clean (0001) surface of cobalt, surface Co atom (bonded to 9 Co, and to C and Co of the adsorbate; level with the adsorbate-free surface's top heavy atom; one of 2 alike) beside intact adsorbed CoCp(CO)2, coverage 1.19 per nm²
functional: RPBE ΔSCF on r2SCAN+rVV10 geometries
remark: its lab check passed, but had no case like this; about the mean of a spin-split line
XPS chemical shift of Co 2p3/2 from the substrate component: -0.05 eV